Pm-3m YPt3(110) on Fm-3m Cu(110), fit 3 by r2SCAN+rVV10 → interfacial work of separation 3.81 J m-2, d_min (film–substrate) 2.34 Å, contact potential across the interface 0.301 eV